Within hybrid DFT (HSE06), Ba2Sr2N2FBr (P2/m, monoclinic) (remark: doubtful: the cell and its end members may not have kept one structure) is found to have an energy of mixing from Ba4N2FBr and Sr4N2FBr in the R-3m structure of 27.24 meV/atom.